r2SCAN run on interphase-boundary diffusion of Zn along coincidence-matched Rh(111)/Al-terminated α-Al₂O₃(0001), 3:1 surface unit cells, twist angle 30°, in-plane strain in Al₂O₃ of -2.2% and -2.2% (remark: this method missed its lab check; an idealized interface; the cell's two interfaces act on each other across the thin layer) finished: Q along [1̄01] (formation + migration) = 2.09 eV, Q along [12̄1] (formation + migration) = 2.09 eV, activation energy in the easiest direction minus the bulk value = -1.39 eV, ΔQ + E_seg for the direction of lowest activation energy, with ΔQ = Q_gb − Q_bulk = -1.68 eV
PBEsol on HSE06 geometries run on HfSiO4 (space group I41/amd), Sn on Hf's site, charge -1, spin 1/2, about D2d symmetry, nucleus: Si with 4 O at 1.61 to 1.63 Å, 3.02 Å from the atom with the most spin, mean of 2 alike (remark: this charge is never the stable one; the isotropic part lacks core polarization) finished: isotropic hyperfine constant a(²⁹Si) = 2.30 MHz, ²⁹Si dipolar hyperfine coupling T (A∥ = a_iso + 2T) = -0.78 MHz
transition-state theory with Eckart tunneling on ωB97M-V//ωB97X-D3(BJ) run on the gas-phase abstraction Pt(acac)2 + Cl → Pt(CH3C(O)CHC(CH2)O)(acac) + HCl, acac: acetylacetonate (remark: not checked against measurements) finished: log10 of the fraction of collisions leading to reaction at 100 °C (high-pressure limit) = -1.3, log10 of the fraction of collisions leading to reaction at 200 °C (high-pressure limit) = -1.5, log10 of the fraction of collisions leading to reaction at 300 °C (high-pressure limit) = -1.6, log10 of the fraction of collisions leading to reaction at 400 °C (high-pressure limit) = -1.6
r2SCAN+rVV10 on rescaled r2SCAN geometries run on Ti (space group P6₃/mmc), vacancy-trapped argon, Ar adjacent to 12 Ti, incl. vacancy formation, μ_Ar from Ar(g) (remark: not checked against measurements) finished: solution energy E_sol excluding zero-point energy = 5.79 eV, energy of dissolution (r2SCAN ZPVE included) = 5.81 eV
r2SCAN run on amorphous Ga2O3, Ga atom (bonded to 4 O; 3.60 Å from the defect) at an O vacancy (charge +2; the missing O was bonded to 3 Ga; nearest metals Ga at 1.8 Å, Ga at 2.5 Å, Ga at 2.5 Å, Ga at 2.5 Å and Ga at 3.1 Å) (remark: such values missed their lab check; a learned potential made the glass; includes a lasting rearrangement of the glass; the sign means little, as η is near 1) finished: ⁷¹Ga quadrupolar coupling constant C_Q = 18.5 MHz, quadrupole asymmetry parameter η = 0.91
transition-state theory on r2SCAN+rVV10 run on a single Cr adatom on bare AlN(10-10) (remark: this method missed its lab check on barriers; assumes that the spin changes freely along the path; the prefactor is assumed, and may be tenfold off) finished: jump rate per path along the easiest diffusion direction at 25 °C = 1.4e+09 s⁻¹, jump rate per path along the easiest diffusion direction at 100 °C = 8e+09 s⁻¹, jump rate per path along the easiest diffusion direction at 250 °C = 6e+10 s⁻¹, jump rate per path along the easiest diffusion direction at 400 °C = 1.8e+11 s⁻¹
rev-vdW-DF2 run on SiHCl₃ adsorbate on θ-TaN(0001) with 100% NH occupancy of the next N layer sites, 1.12 intact molecules per nm² (remark: not checked against measurements; an idealized termination) finished: E_ad (negative values indicate attraction to the surface) = -0.34 eV
RPBE//rev-vdW-DF2 run on SiH₂Cl₂(ads) → SiHCl₂(ads) + H(ads) on NbSi₂(101̄2) (Si termination, Cl precoverage 9.1 nm⁻²), surface cell area 1.53 nm² (remark: the surface itself rearranges; the layer rearranges into a higher form than its reference, and a lower one may exist; the layer rearranges into a lower form than its reference; the layer has a lower arrangement that the search missed; counts from the reactant's rearranged layer; the top may be too high, as its layer is in a higher form than the reactant's; the search may have missed a lower arrangement of the layer; may include a further rebuilding of the surface; the barrier may be far too high, as the top wasn't joined to the reactant; no saddle, as the path falls straight to the products) finished: proposed-path E_max relative to infinitely separated product adsorbates = 1.58 eV
r2SCAN run on amorphous mixed oxide of indium, gallium and zinc in the atomic proportions 2:3:1, In atom (bonded to 6 O; 3.47 Å from the defect) at interstitial H (charge -1; as H on metal; nearest metals Ga at 1.6 Å, In at 2.0 Å, Zn at 3.0 Å, Ga at 3.1 Å and In at 3.5 Å) (remark: such values missed their lab check, which had only other elements; a learned potential made the glass; usually not the lowest form at this charge; includes a lasting rearrangement of the glass) finished: ¹¹⁵In quadrupolar coupling constant C_Q = 173 MHz, quadrupole asymmetry parameter η = 0.85
harmonic transition-state theory on optB88-vdW//rev-vdW-DF2 run on reaction Ru(CH2CHCHCH2)(PhEt)* → Ru(CH2CHCHCH)(PhEt)* + H* on Ru(0001) precovered with 5.0 O per nm², 1.59 nm² cell, PhEt: ethylbenzene (remark: the same calculation in rev-vdW-DF2 missed its lab check on clean surfaces' barriers; a pose with a barely broken bond is lower; an adsorbed state may be short-lived; may be too fast, as any rise to the separated fragments isn't counted) finished: log10(k_f/s⁻¹) at 200 °C = 6.4, log10(k_f/s⁻¹) at 300 °C = 7.6, log10(k_f/s⁻¹) at 400 °C = 8.4
rev-vdW-DF2 run on SiH₃SiH₂ adsorbed at 1.8 C₆H₆ nm⁻² precoverage on the Si-terminated tetragonal MoSi₂(112) surface, surface cell area 1.65 nm² finished: q_ads (Bader) = -0.08 e, adsorption-induced work function change = 0.14 eV, highest harmonic wavenumber of the adsorbate = 2132 1/cm
r2SCAN run on m-ZrO₂, defect pair of a substitutional Cl impurity at the O site and a substitutional Ge impurity at the Zr site, charge -1, on the O site with 3 Zr at 2.05 to 2.16 Å, atom: Cl with 4 Zr at 2.40 to 3.24 Å, 1 Ge at 2.49 Å and 6 O at 2.74 to 2.97 Å, part of the defect finished: ground-state partial charge on chlorine from Bader analysis = -0.69 e
RPBE//rev-vdW-DF2 run on CH3C(O)CHC(CH2)O adsorbed on Al-terminated Ni2Al3(10-11) (remark: the same calculation in rev-vdW-DF2 missed its lab check) finished: formation energy referenced to gas-phase CH₄, H₂O and H₂ = 4.22 eV
rev-vdW-DF2 run on elementary step NH₂* → NH* + H* on the Al/Cu-terminated η2-CuAl(001) surface, with cell axes ordered b < c < a finished: r(N···H) of the scissile bond in the transition structure = 1.66 Å, abs(ν_imag) at the TS, rigid slab = 1140 1/cm, net QTAIM charge on the adsorbate in the transition state = -1.49 e, ΔZPE‡ (forward) = -0.25 eV
HISS run on missing O atom near the interface of amorphous La₂O₃ with amorphous SiO₂, 1.6 Å from interface 1 on the amorphous SiO₂ side (remark: one site in one model; a metastable level in HSE06; a nearby site is lower; a lower state of another sort isn't counted; the same calculation in HSE06 missed its lab check) finished: ε(+1/0) − E_VBM, a-La₂O₃ = 1.17 eV
RPBE ΔSCF on r2SCAN+rVV10 geometries run on clean (010) face of orthorhombic NiSi (Pnma, shortest axis b), C atom (bonded to 3 H and C; one of 8 alike) of intact adsorbed Ti(OiPr)4, coverage 0.44 × 10¹⁴ cm⁻² (remark: not checked against measurements; the thin slab distorts; the surface is metastable, as it has a lower form; partly dissociated, with a bond stretched by over 18%) finished: core-level C 1s binding-energy shift (relative to C bonded to 3 H and C in gaseous Ti(OiPr)4, after adding the adsorbate-free surface's work function) = -0.23 eV
r2SCAN run on F at an interstitial site in amorphous In-Ga oxide (In:Ga = 3:1 at. ratio), site where it relaxes to a fluoride ion in the -1 charge state, F coordinated to Ga (1.98 Å) and In (2.24 Å), Fermi level at the CBM, relative to ½F₂ (remark: a learned potential made the glass; not checked against measurements; one site in one model; includes a lasting rearrangement of the glass) finished: defect formation energy E^f[X^q] for q = -1 = -2.77 eV
LDA run on polar orthorhombic (Pca21) Hf0.5Zr0.5O2 with Ba on 3.12% of the cation sites and W on 3.12% of the cation sites, stress-free, one quasi-random Hf15Zr15BaWO64 cell, uniform polarization reversal through the tetragonal structure (remark: not checked against measurements; the tetragonal structure is no minimum here, so the path may pass by others) finished: transition-state energy for polarization switching, relative to the initial polar state = 46.3 meV per formula unit, energy difference between the reversed and initial states at fixed dopant positions = -10.3 meV per formula unit, half of the polarisation reversal 2P_s along the c-axis = 55.7 μC cm⁻²
r2SCAN on HSE06 geometries run on monoclinic HfO2 (space group P21/c), Al on Hf's site next to interstitial Cu, charge -1, spin 1/2, about C1 symmetry (remark: this charge is never the stable one) finished: total net spin on aluminum atoms = 0.00 electrons, total net spin on copper atoms = 0.26 electrons, total net spin on hafnium atoms = 0.37 electrons, total net spin on oxygen atoms = 0.37 electrons
HISS run on vacant Ga site near the interface of pseudomorphic In₀.₅Ga₀.₅As on InP(001), 8.1 Å from the interface 1 plane, in In₀.₅Ga₀.₅As, coordinated to 4 As (remark: one site in one model; a metastable level in HSE06; the same calculation in HSE06 missed its lab check) finished: thermodynamic charge transition level ε(-2/-3) referenced to the In₀.₅Ga₀.₅As valence band maximum = 0.69 eV
ωB97X-D3(BJ) run on gas-phase proton-transfer reaction TaH(CH₃)₂Cl₂ + H₂ → TaH₂(CH₃)Cl₂ + CH₄ finished: Ta-H bond length in the first product (bond formed by the reaction) = 1.75 Å, Mayer bond order (MBO) of the newly formed Ta–H bond in the first product = 0.99, Hirshfeld atomic charge of tantalum in product 1 = 0.59 e, length of the newly formed H–C bond in the second product = 1.10 Å, second-product Mayer bond order for the newly created H–C bond = 1.00
HSE06 run on Al2SbAs (space group P-4m2), Hf on Al's site, an ordered alloy (remark: spin-orbit coupling matters here, and is left out; less sure for a partly filled d or f shell; this method missed its lab check) finished: trap level E_t − E_v (+/0) = 1.16 eV, trap depth E_c − E_t (+/0) = 0.18 eV
PW6B95-D3(BJ)//ωB97X-D3(BJ) run on protonolysis reaction SnCl₄ + (CH₃)₂NNH₂ → Sn(CH₃N(CH₃)NH)Cl₃ + HCl in the gas phase finished: heat of reaction ΔH at 298 K = 61.6 kJ mol⁻¹
r2SCAN run on amorphous Ga-Zn-O with Ga:Zn = 1:1, O atom (bonded to 2 Ga and 1 Zn at 1.81 to 1.95 Å), no defects, quench #8 (remark: such values missed their lab check; a learned potential made the glass) finished: ¹⁷O QCC (C_Q) = 5.75 MHz, quadrupole asymmetry parameter η = 0.06